DFT results

- single GeS sheet adopting the SnS crystal structure, at -2% strain along the armchair axis with the other axis held, uniform polarization reversal at fixed lattice: LDA (remark: not checked against measurements) switching barrier 39.83 meV per 4-atom cell
- single SnSe sheet adopting the SnS crystal structure, ε_xx = ε_yy = +4%, uniform P → −P switching in a fixed cell: HSE06 on r2SCAN+rVV10 geometries (remark: not checked against measurements; not at this method's own saddle) switching barrier 110.21 meV per 4-atom cell
- single SnTe sheet adopting the SnS crystal structure, at +4% strain along the zigzag axis with the other axis held, uniform polarization reversal at fixed lattice: HSE06 on r2SCAN+rVV10 geometries (remark: not checked against measurements; not at this method's own saddle) switching barrier 1.46 meV per 4-atom cell
- single GeSe sheet adopting the SnS crystal structure, ε_xx = ε_yy = +1%, uniform P → −P switching in a fixed cell: HSE06 on r2SCAN+rVV10 geometries (remark: not checked against measurements; not at this method's own saddle) switching barrier 390.04 meV per 4-atom cell
- SnS-type phase of monolayer SnS, uniform polarization reversal at fixed lattice: r2SCAN+rVV10 (remark: not checked against measurements) switching barrier 95.31 meV per 4-atom cell